Computed values

Task: estimate the vdW-DF2 result for the point defect Ta(Zr) in trigonal Zr₂In₉ in P3̄m1, trigonal (site fraction 1/6) (remark: doubtful: it includes the strain energy of another functional's geometry).
Answer: substitution energy 1.78 eV

Q: What does SevenNet-0 (machine-learned potential) give for the point defect Ga(Co) in rhombohedral Co₂CuAl₂ in R3̄m, rhombohedral (site fraction 1/14)?
A: The substitution energy is -0.80 eV.

Task: estimate the r2SCAN meta-GGA result for the point defect O(F) (site 2 of 4) in tetragonal BaBr₂F₈ in I4̄, tetragonal (site fraction 1/32).
Answer: substitution energy 2.34 eV

Q: What does r2SCAN meta-GGA give for the point defect Ru(Ir) (site 1 of 2) in orthorhombic Ir₂Si in Pnma, orthorhombic (site fraction 1/16)?
A: The substitution energy is -0.12 eV.

Q: What does GGA-PBEsol give for the point defect Cu(Mg) in tetragonal BaCa₂Mg in P4/mmm, tetragonal (site fraction 1/8)?
A: The substitution energy is 0.44 eV.

Task: estimate the r2SCAN meta-GGA result for Ti substituting for Nb in TaNbRu4Rh2 in P4/mmm (1 in 4).
Answer: substitution energy -0.21 eV

Task: estimate the PET-OMat-S (machine-learned potential) result for As substituting for Bi (site 1 of 3) in HfZr3Bi4 in Pmmn (1 in 16) (remark: doubtful: it relaxed to a cell whose proportions differ from the given one's by over 8%).
Answer: substitution energy -1.21 eV

Q: What does GGA-PBEsol give for the point defect Ge(P) (site 2 of 5) in monoclinic In₄Ga₂P₅As in Cm, monoclinic (site fraction 1/15)?
A: The substitution energy is 1.46 eV.

Q: What does r2SCAN meta-GGA give for the point defect Sr(Ba) in hexagonal BaTaSe₃ in P6₃/mmc, hexagonal (site fraction 1/6)?
A: The substitution energy is 0.57 eV.

Q: What does r2SCAN-L give for the point defect Mg(Be) in orthorhombic BeCdSe₂ in Pmn2₁, orthorhombic (site fraction 1/8) (remark: doubtful: it includes the strain energy of another functional's geometry)?
A: The substitution energy is -1.06 eV.

Q: What does PET-OMat-S (machine-learned potential) give for the point defect Hf(Fe) in CsCl-type FeAl (site fraction 1/16)?
A: The substitution energy is 1.10 eV.

Task: estimate the rVV10 result for the point defect Al(Ti) in trigonal TiSn₃S₂Se₆ in P3m1, trigonal (site fraction 1/4).
Answer: substitution energy 1.48 eV

Q: What does optB88-vdW give for Si substituting for Al (site 1 of 6) in Al2AsSb in Pm (1 in 12) (remark: doubtful: it includes the strain energy of another functional's geometry)?
A: The substitution energy is 1.81 eV.

Q: What does MACE-MPA-0 (machine-learned potential) give for the point defect Gd(Y) in monoclinic Y₂ScIn₃Se₆ in C2/m, monoclinic (site fraction 1/6)?
A: The substitution energy is 0.06 eV.

Q: What does r2SCAN meta-GGA give for Ni substituting for Zn in Zn2AlTe4 in P-42m (1 in 8)?
A: The substitution energy is 0.94 eV.

Task: estimate the r2SCAN meta-GGA result for the point defect Na(Ba) in K2NiF4-type Ba₂SnO₄ (site fraction 1/10).
Answer: substitution energy 4.95 eV

Task: estimate the GGA-PBEsol result for the point defect Cd(Mg) in cubic MgScCu₂ in Fm3̄m, cubic (site fraction 1/8).
Answer: substitution energy -0.04 eV

Task: estimate the HSE06 hybrid DFT result for the point defect Pb(Al) (6-fold site) in monoclinic MgGaAlO₄ in Cm, monoclinic (site fraction 1/8).
Answer: substitution energy 7.94 eV

Q: What does GGA-PBEsol give for the point defect Se(P) (site 2 of 2) in orthorhombic Ga₄NP₃ in Pmm2, orthorhombic (site fraction 1/12)?
A: The substitution energy is 0.08 eV.

Q: What does HSE06 hybrid DFT give for Ni substituting for Ir in L10 VIr in P4/mmm (1 in 16) (remark: doubtful: the cells may differ in a second way, such as a distortion that only some of them made, so their differences needn't come from the stated change)?
A: The substitution energy is 0.42 eV.

Q: What does PET-OMat-S (machine-learned potential) give for the point defect Sb(Sn) in monoclinic CdGa₂SnO₆ in C2/c, monoclinic (site fraction 1/4)?
A: The substitution energy is 0.99 eV.

Q: What does SevenNet-l3i5 (machine-learned potential) give for the point defect Pt(Ti) in Cu3Au-type TiIr₃ (site fraction 1/8)?
A: The substitution energy is 3.03 eV.

Task: estimate the GGA-PBEsol result for the point defect Cd(Ga) (next to 2 Ga and 1 Zn) in monoclinic Y₃Zn₂Ga₄ in C2/m, monoclinic (site fraction 1/12).
Answer: substitution energy 0.77 eV

Task: estimate the HSE06 hybrid DFT result for the point defect Sb(Te) (4-fold site) in triclinic Sc₂Te₃ in P1̄, triclinic (site fraction 1/18).
Answer: substitution energy 2.11 eV

Task: estimate the r2SCAN meta-GGA result for the point defect Se(P) (4-fold site) in trigonal Sr₃Ag₂Zn₂P₄ in P3̄m1, trigonal (site fraction 1/16).
Answer: substitution energy -0.41 eV

Task: estimate the PET-MAD-S 1.6 (machine-learned potential) result for Ti substituting for Mo in Mo2C in P-31m (1 in 18).
Answer: substitution energy -1.45 eV

Task: estimate the r2SCAN meta-GGA result for the point defect Al(Si) (site 2 of 3) in tetragonal La₂VPt₃Si₄ in P4̄m2, tetragonal (site fraction 1/16).
Answer: substitution energy -0.27 eV

Task: estimate the GGA-PBEsol result for the point defect Mo(Cu) in stannite-type Cu₂ZnGeS₄ (site fraction 1/10).
Answer: substitution energy 2.43 eV

Q: What does DFT-LDA give for the point defect Si(Al) (site 3 of 4) in trigonal Ca₃YAl₈ in P3m1, trigonal (site fraction 1/24) (remark: doubtful: it includes the strain energy of another functional's geometry)?
A: The substitution energy is -0.07 eV.

Q: What does HSE06 hybrid DFT give for the point defect Ta(V) (10-fold site) in orthorhombic VNi in Pnma, orthorhombic (site fraction 1/16)?
A: The substitution energy is -0.18 eV.

Task: estimate the DFT-LDA result for the point defect Cu(Co) in rhombohedral Co₃NiAs₃S₅ in R3, rhombohedral (site fraction 1/6) (remark: doubtful: it includes the strain energy of another functional's geometry).
Answer: substitution energy 1.49 eV

Q: What does PET-OMat-S (machine-learned potential) give for the point defect Fe(Pt) (site 2 of 4) in tetragonal Pt₉Sn₂Sb in P4/mmm, tetragonal (site fraction 1/18)?
A: The substitution energy is 0.55 eV.